Computed values

Crystal & Space group & System & Method & Remark & Result & experiment \\
\hline
PdNiGe2 & Pmn2_1 & - & PBE & - & density of states within about 0.4 eV of the Fermi level 0.334 states/eV per atom & - \\
Co3NiSi8 & Cmmm & neutral O interstitial, 24-atom cell & PBEsol & - & density of states within about 0.4 eV of the Fermi level 0.230 states/eV per atom & - \\
shandite Ni3Sn2S2 & - & - & PBE & - & density of states within about 0.4 eV of the Fermi level 0.490 states/eV per atom & - \\
rutile VO2 & P42/mnm & W substituting for V, 25% W & PBE+U & - & density of states within about 0.4 eV of the Fermi level 0.373 states/eV per atom & - \\
Sn2CGe & P-4m2 & - & r2SCAN & - & density of states within about 0.4 eV of the Fermi level 0.169 states/eV per atom & - \\
Si3C & Imm2 & - & LDA & - & density of states within about 0.4 eV of the Fermi level 0.154 states/eV per atom & - \\
HgReO3 & Pm-3m & - & PBE & - & density of states within about 0.4 eV of the Fermi level 0.553 states/eV per atom; shear modulus (Hill average) 69.36 GPa; Young's modulus (Hill average) 187.8 GPa; elastic constant C11 323.8 GPa; elastic constant C12 158.6 GPa; elastic constant C44 61.69 GPa & - \\
Sr3CdIrO6 & R-3c & Fe substituting for Ir, 1 in 4 & r2SCAN & doubtful & density of states within about 0.4 eV of the Fermi level 0.245 states/eV per atom; spin polarisation near the Fermi level -75.52 % & - \\
LiCa2Tl & Fm-3m & magnesium dopant on a thallium site (Mg(Tl)), substitution level 1/8 & PBE & - & density of states within about 0.4 eV of the Fermi level 0.575 states/eV per atom & - \\
rhombohedral phosphorus & - & - & LDA & - & density of states within about 0.4 eV of the Fermi level 0.227 states/eV per atom; Poisson's ratio (Hill average) 0.104 & P (white, I-43m): Poisson's ratio 0.335 \\
LiFeP & P4/nmm & - & LDA & - & density of states within about 0.4 eV of the Fermi level 0.517 states/eV per atom & - \\
HfZrMo2Si2 & Pmc2_1 & neutral interstitial oxygen (O(i)), 24-site supercell & r2SCAN & - & density of states within about 0.4 eV of the Fermi level 0.417 states/eV per atom & - \\
WMo2TiSe8 & P-6m2 & neutral titanium antisite on the molybdenum site (Ti(Mo)), 36-site supercell & PBE & - & density of states within about 0.4 eV of the Fermi level 0.318 states/eV per atom & - \\
face-centered tetragonal indium & - & - & r2SCAN & - & density of states within about 0.4 eV of the Fermi level 0.419 states/eV per atom & - \\
La3Sn7 & Cmmm & - & LDA & - & density of states within about 0.4 eV of the Fermi level 0.542 states/eV per atom & - \\
TaNbVN3 & P3m1 & hafnium dopant on a tantalum site (Hf(Ta)), substitution level 1/4 & LDA & doubtful & density of states within about 0.4 eV of the Fermi level 0.233 states/eV per atom & - \\
Ru3IrO8 & R-3 & chlorine dopant on an oxygen site (Cl(O)) (next to 3 Ru), substitution level 1/16 & r2SCAN+SOC & - & density of states within about 0.4 eV of the Fermi level 0.513 states/eV per atom & - \\
Ir2NbVO8 & Pmmm & F substituting for O (next to 1 Ir and 2 Nb), 1 in 16 & LDA & - & density of states within about 0.4 eV of the Fermi level 0.472 states/eV per atom; net spin moment of the cell 0.000 μB; largest spin moment on one atom 0.001 μB & - \\
BaSrRuSnO6 & I-4 & - & PBE & - & density of states within about 0.4 eV of the Fermi level 0.344 states/eV per atom; spin polarisation near the Fermi level -80.76 %; largest spin moment on one atom 1.390 μB; energy of mixing from Sr2RuSnO6 and Ba2RuSnO6 in the I4/m structure 9.155 meV/atom & - \\
VRuN & I-4m2 & selenium dopant on a nitrogen site (Se(N)) (next to 2 Ru and 4 V), substitution level 1/10 & PBE & - & density of states within about 0.4 eV of the Fermi level 0.798 states/eV per atom & - \\
HfZr4 & P-6m2 & neutral zirconium antisite on the hafnium site (Zr(Hf)), 40-site supercell & LAK & - & density of states within about 0.4 eV of the Fermi level 0.848 states/eV per atom & - \\
HfZr2N3 & P2/m & - & r2SCAN+SOC & - & density of states within about 0.4 eV of the Fermi level 0.309 states/eV per atom & - \\
ZrPtGe2 & Pmn21 & - & PBE & - & density of states within about 0.4 eV of the Fermi level 0.370 states/eV per atom & - \\
Fe3Co5Pt8 & Amm2 & - & PBEsol & - & density of states within about 0.4 eV of the Fermi level 1.045 states/eV per atom; spin polarisation near the Fermi level -48.46 %; largest spin moment on one atom 2.930 μB & - \\
Ti2CN & R-3m & - & AM05 & - & density of states within about 0.4 eV of the Fermi level 0.303 states/eV per atom & - \\
MoB2 & P63/mmc & C substituting for B (site 2 of 3), 12.5% C & RPBE & - & density of states within about 0.4 eV of the Fermi level 0.418 states/eV per atom & - \\
Cr3CuN & Pm-3m & - & PBE & doubtful: the average over energy may be far from the value at the Fermi level itself, and can even change the other way & density of states within about 0.4 eV of the Fermi level 1.239 states/eV per atom & - \\
HfTiNbN3 & I4mm & neutral N vacancy (next to 4 Hf, 1 Nb and 1 Ti), 30-atom cell & WC & - & density of states within about 0.4 eV of the Fermi level 0.378 states/eV per atom & - \\
LiPd4AgAl2 & R-3m & Cd substituting for Al, 12.5% Cd & PBEsol & - & density of states within about 0.4 eV of the Fermi level 0.350 states/eV per atom & - \\
CoNi3Si8 & Pm-3m & As substituting for Si, 12.5% As & RPBE & - & density of states within about 0.4 eV of the Fermi level 0.275 states/eV per atom & - \\
CoNi3Si4 & R3 & - & optB88-vdW & - & density of states within about 0.4 eV of the Fermi level 0.352 states/eV per atom & - \\
rock-salt ZnS & Fm-3m & - & PBEsol & doubtful & density of states within about 0.4 eV of the Fermi level 0.130 states/eV per atom & - \\